DFT results

1. gaseous Ga2(C8H18As)2(Et)4 in the saturated vapor over solid Ga2(C8H18As)2(Et)4 (C8H18As has SMILES CC(C)(C)[As-]C(C)(C)C), molecular crystal, space group P2/c, 2 formula units per primitive cell, hypothetical packing copied from the In analogue: PBE0-D4//rev-vdW-DF2 (remark: the same calculation in rev-vdW-DF2 missed its lab check on differences between like compounds; melting and decomposition are ignored; this method overstates metal-organics' vapor pressures, on average over tenfold) mole fraction (at the temperature where the vapor pressure is 1 Torr) 1
2. gaseous Ga2(C2H7N2)2(Me)4 in the saturated vapor over solid Ga2(C2H7N2)2(Me)4 (C2H7N2 has SMILES CN(C)[NH-]), molecular crystal, space group P-1, 1 formula unit per primitive cell: rev-vdW-DF2 (remark: this method missed its lab check on differences between like compounds; melting and decomposition are ignored; this method overstates metal-organics' vapor pressures, on average over tenfold; this functional's sublimation energies depend on the pseudopotentials) mole fraction (at the temperature where the vapor pressure is 1 Torr) 1
3. gaseous AlC5H12N in the saturated vapor over solid Al2(C5H10N)2H4 (C5H10N has SMILES C1CC[N-]CC1), molecular crystal, space group P21/c, 2 formula units per primitive cell: rev-vdW-DF2 (remark: this method missed its lab check on differences between like compounds; melting and decomposition are ignored; this method overstates metal-organics' vapor pressures, on average over tenfold; a very soft mode may overstate the entropy and pressure; this functional's sublimation energies depend on the pseudopotentials) mole fraction (at the temperature where the vapor pressure is 1 Torr) 1.1e-08
4. gaseous Cu2(C11H23N2O)2 in the saturated vapor over solid Cu2(C11H23N2O)2 (C11H23N2O has SMILES CC(C)N=C([N-]C(C)C)OC(C)(C)C), molecular crystal, space group Pbca, 4 formula units per primitive cell: r2SCAN+rVV10//rev-vdW-DF2 (remark: the same calculation in rev-vdW-DF2 missed its lab check on differences between like compounds; melting and decomposition are ignored) mole fraction (at the temperature where the vapor pressure is 1 Torr) 1
5. gaseous V2F6O2 in the saturated vapor over solid VOF3, layered structure, space group P21/c, 4 formula units per primitive cell: r2SCAN-D4//rev-vdW-DF2 (remark: the same calculation in rev-vdW-DF2 missed its lab check on differences between like compounds; melting and decomposition are ignored; the volume may be wrong, to judge by measurements) mole fraction (at the temperature where the vapor pressure is 1 Torr) 3.8e-07
6. gaseous CdC10H20N2S4 in the saturated vapor over solid Cd2(S2CNEt2)4, molecular crystal, space group P21/c, 2 formula units per primitive cell: r2SCAN-D4//rev-vdW-DF2 (remark: the same calculation in rev-vdW-DF2 missed its lab check on differences between like compounds; melting and decomposition are ignored; this method overstates metal-organics' vapor pressures, on average over tenfold) mole fraction (at the temperature where the vapor pressure is 1 Torr) 1
7. gaseous Os2(C5HF6N2)2(CO)6 in the saturated vapor over solid Os2(C5HF6N2)2(CO)6 (C5HF6N2 has SMILES FC(F)(F)c1cc(C(F)(F)F)[n-]n1), molecular crystal, space group P-421m, 2 formula units per primitive cell: PBE0-D4//rev-vdW-DF2 (remark: the same calculation in rev-vdW-DF2 missed its lab check on differences between like compounds; melting and decomposition are ignored; this method overstates metal-organics' vapor pressures, on average over tenfold) mole fraction (at the temperature where the vapor pressure is 1 Torr) 1
8. gaseous SnCl2 in the saturated vapor over solid SnCl2, chain structure, space group Pnma, 4 formula units per primitive cell: rev-vdW-DF2 (remark: this method missed its lab check on differences between like compounds; melting and decomposition are ignored; the crystal's vibrations may need more k-points; this functional's sublimation energies depend on the pseudopotentials) mole fraction (at the temperature where the vapor pressure is 1 Torr) 0.95
9. gaseous CuC7H12N3 in the saturated vapor over solid Cu2(C7H12N3)2 (C7H12N3 has SMILES C1CN=C2[N-]CCCN2C1), molecular crystal, space group P21/c, 2 formula units per primitive cell: PBE0-D4//rev-vdW-DF2 (remark: the same calculation in rev-vdW-DF2 missed its lab check on differences between like compounds; melting and decomposition are ignored; this method overstates metal-organics' vapor pressures, on average over tenfold; a very soft mode may overstate the entropy and pressure) mole fraction (at the temperature where the vapor pressure is 1 Torr) 2.2e-14
10. gaseous ZnCl2 in the saturated vapor over solid ZnCl2, layered structure, space group P42/nmc, 2 formula units per primitive cell: r2SCAN+rVV10//rev-vdW-DF2 (remark: the same calculation in rev-vdW-DF2 missed its lab check on differences between like compounds; melting and decomposition are ignored) mole fraction (at the temperature where the vapor pressure is 1 Torr) 0.99
11. gaseous Ga2(C7H13N2)2(Me)4 in the saturated vapor over solid Ga2(C7H13N2)2(Me)4 (C7H13N2 has SMILES CC(C)[N-]C1=NCCC1), molecular crystal, space group P21/c, 2 formula units per primitive cell, hypothetical packing copied from the Al analogue: PBE0-D4//rev-vdW-DF2 (remark: the same calculation in rev-vdW-DF2 missed its lab check on differences between like compounds; melting and decomposition are ignored; this method overstates metal-organics' vapor pressures, on average over tenfold) mole fraction (at the temperature where the vapor pressure is 1 Torr) 0.0089
12. gaseous AlC6H13O3 in the saturated vapor over solid Al2(C4H7O3)2(Me)4 (C4H7O3 has SMILES COC(=O)C(C)[O-]), molecular crystal, space group P21/c, 2 formula units per primitive cell, hypothetical packing copied from the Ga analogue: rev-vdW-DF2 (remark: this method missed its lab check on differences between like compounds; melting and decomposition are ignored; this method overstates metal-organics' vapor pressures, on average over tenfold; this functional's sublimation energies depend on the pseudopotentials) mole fraction (at the temperature where the vapor pressure is 1 Torr) 0.074
13. gaseous CuC14H25N2O in the saturated vapor over solid Cu2(C14H25N2O)2 (C14H25N2O has SMILES COC(=NC1CCCCC1)[N-]C1CCCCC1), molecular crystal, space group P21/c, 2 formula units per primitive cell: r2SCAN+rVV10//rev-vdW-DF2 (remark: the same calculation in rev-vdW-DF2 missed its lab check on differences between like compounds; melting and decomposition are ignored; a very soft mode may overstate the entropy and pressure) mole fraction (at the temperature where the vapor pressure is 1 Torr) 2.6e-17
14. gaseous Ga2(C4H7O3)2(Me)4 in the saturated vapor over solid Ga2(C4H7O3)2(Me)4 (C4H7O3 has SMILES COC(=O)C(C)[O-]), molecular crystal, space group P21/c, 2 formula units per primitive cell: PBE0-D4//rev-vdW-DF2 (remark: the same calculation in rev-vdW-DF2 missed its lab check on differences between like compounds; melting and decomposition are ignored; this method overstates metal-organics' vapor pressures, on average over tenfold) mole fraction (at the temperature where the vapor pressure is 1 Torr) 0.96
15. gaseous AlC8H18NO in the saturated vapor over solid Al2(C6H12NO)2(Me)4 (C6H12NO has SMILES CC([O-])=NC(C)(C)C), molecular crystal, space group C2: r2SCAN+rVV10//rev-vdW-DF2 (remark: the same calculation in rev-vdW-DF2 missed its lab check on differences between like compounds; melting and decomposition are ignored) mole fraction (at the temperature where the vapor pressure is 1 Torr) 0.99
16. gaseous Cu2(C10H19N2)2 in the saturated vapor over solid Cu2(C10H19N2)2 (C10H19N2 has SMILES CC(C)(C)N=C1CCC(C)(C)[N-]1), molecular crystal, space group P21/c, 2 formula units per primitive cell: r2SCAN+rVV10//rev-vdW-DF2 (remark: the same calculation in rev-vdW-DF2 missed its lab check on differences between like compounds; melting and decomposition are ignored; a very soft mode may overstate the entropy and pressure) mole fraction (at the temperature where the vapor pressure is 1 Torr) 1
17. gaseous ZrF4 in the saturated vapor over solid ZrF4, framework structure, space group P42/m, 8 formula units per primitive cell: r2SCAN-D4//rev-vdW-DF2 (remark: the same calculation in rev-vdW-DF2 missed its lab check on differences between like compounds; melting and decomposition are ignored) mole fraction (at the temperature where the vapor pressure is 1 Torr) 1